amorphous In-Ga-Zn oxide (In:Ga:Zn = 1:4:1), H atom (of a hydroxyl; nearest O at 1.002 and 1.77 Å; its O has Ga at 1.97 Å (which has 4 O), Ga at 2.04 Å (4 O), Zn at 2.09 Å (4 O)) at interstitial H (charge -1; as a hydroxyl; nearest metals Ga at 2.3 Å, Zn at 2.6 Å, Ga at 2.6 Å, In at 2.8 Å and Zn at 2.9 Å) by DFT (r2SCAN) (remark: such values missed their lab check, which had only other elements; a learned potential made the glass; metals trap two of the electrons, and in HSE06 such forms are almost never as stable as charge +1; includes a lasting rearrangement of the glass) → C_Q(²H) 0.196 MHz, electric field gradient asymmetry parameter 0.06
BP (F-43m) with 3.12% of the B atoms replaced by Sn (1.3×10²¹ cm⁻³), periodically doped with neutral impurities, r2SCAN cell parameters from before doping, excluding SOC by DFT (r2SCAN) (remark: not checked against measurements) → ratio of free-electron concentration to dopant concentration 1
α-Al2O3(0001) hydroxylated to 15.3 bridging OH/nm², reaction O-H* + (O)2Si(OEt)2* → (O)3Si(OEt)* + EtOH (later ligand exchange; following O-H* + Si(OEt)4 → O-Si(OEt)3* + EtOH and then O-H* + O-Si(OEt)3* → (O)2Si(OEt)2* + EtOH; the grafted Si is bonded to two O of the surface), simulation cell of area 1.37 nm² by r2SCAN+rVV10 → difference in surface-normal dipole per cell, reacted surface without any gaseous product minus the step's starting surface (positive towards the vacuum) -0.24 e Å
amorphous In-Ga-Zn-O (In:Ga:Zn = 2:1:2), Zn atom (bonded to 4 O at 1.91 to 2.05 Å), quenched structure 7, no defects by LAK on r2SCAN geometries (remark: such values missed their lab check; a learned potential made the glass) → ⁶⁷Zn quadrupolar coupling constant C_Q -20.8 MHz
initial TS of Sn–N bond breaking in SnF3–NHSn(OH)3 (cluster model of oxidised SnN_x surface) by H3PO4 in aqueous solution, 3 further explicit waters, etchant at 1 mol/L, a path on which the metal first binds the new group; at this point: Sn-O forms by B3LYP-D4/C-PCM → Sn–N(leaving group) distance 2.117 Å, absolute value of the imaginary frequency 61 cm-1, r(Sn–O, forming) 3.091 Å, angle between the forming bond and the leaving-group bond 76 deg
SiGe (F-43m) with Mn on 3.12% of the Si sites (7.3×10²⁰ cm⁻³), ordered alloy, periodic array of neutral dopants, at the undoped r2SCAN lattice, no spin-orbit coupling by TASK on r2SCAN geometries (remark: not checked against measurements; its carriers are neither clearly free nor bound) → conduction valley offset ΔEL from the band edge (undoped host) 0.541 eV, L-valley energy relative to the conduction band edge (doped minus undoped) 0.021 eV
the gas-phase addition MoO2(acac)2 + N2H4 → MoO(NH2NH)(acac)2(OH), acac: acetylacetonate by PBE0-D3(BJ)//ωB97X-D3(BJ) (remark: not checked against measurements) → ΔH of reaction at 298 K -15.0 kJ mol⁻¹
gas-phase dissociative ionization e⁻ + Hf(OMe)4(SMe2) → Hf(OMe)3(SMe2) + OCH3⁺ (rearranged) + 2 e⁻ by ωB97M-V//ωB97X-D3(BJ) (remark: not checked against measurements) → 0 K thermochemical threshold energy 12.30 eV
amorphous Ga-Zn oxide (Ga:Zn = 1:2), O atom (bonded to 2 Ga and 1 Zn; 2.83 Å from the defect) at an O vacancy holding one H (charge -1; as H on metal; the missing O was bonded to 1 Ga and 3 Zn; nearest metals Zn at 1.8 Å, Zn at 1.9 Å, Zn at 1.9 Å, Ga at 2.3 Å and Zn at 3.2 Å) by DFT (r2SCAN) (remark: not checked against measurements; a learned potential made the glass; metals trap two of the electrons, and in HSE06 such forms are almost never as stable as charge +1; without the cell's charged background, about 0.2 eV higher per unit of positive charge; with the core hole its sign may differ) → initial-state ΔBE(O 1s) vs. the O mean in the defect-free film -0.05 eV, initial-state O 1s core-level shift (CLS) from the same atom's binding energy in the pristine structure -0.15 eV
Al2O3 on In3GaZn2O8 (both amorphous), O atom (bonded to 1 H at 0.99 Å, 1 Al at 1.75 Å and 1 In at 2.17 Å; bonded to the added H; 0.7 Å into the amorphous In3GaZn2O8 from the interface) at an O vacancy with added H (charge +3; 1.2 Å into the amorphous In3GaZn2O8 from the interface) in a stack by PBEsol ΔSCF on HSE06 geometries (remark: atoms' shifts narrowly missed their lab check; one small model of the interface; includes a wider rearrangement of the stack; atoms move off their sites; the passivant doesn't stay bonded at the defect) → O 1s core-electron binding energy shift (ΔCEBE), zeroed at the interior average of the amorphous In3GaZn2O8 film without the defect 3.13 eV, initial-state (IS) core-level shift ΔEIS of O 1s, with the mean binding energy inside the defect-free amorphous In3GaZn2O8 taken as zero 1.83 eV, final-state contribution to the O 1s core-level shift relative to the mean line inside defect-free amorphous In3GaZn2O8 1.30 eV
Ta2AlC [P6_3/mmc], Ag diffusing by the vacancy mechanism, occupying the Al lattice site, associated with a missing Al atom by RPBE on r2SCAN geometries (remark: the same calculation in r2SCAN missed its lab check) → Q at fixed vacancy concentration 0.74 eV
monoclinic Ga2O3, Pb-on-Ga substitution (Pb(Ga)), charge -1, on the Ga site with 6 O at 1.94 to 2.07 Å, atom: Pb with 6 O at 2.28 to 2.47 Å, part of the defect by HSE06 ΔSCF on r2SCAN geometries (remark: such values missed their lab check, which had only other elements; the frozen core may make Pb's shifts too large) → Pb 4f XPS chemical shift vs. Pb on the Ga site (q = +1) -2.39 eV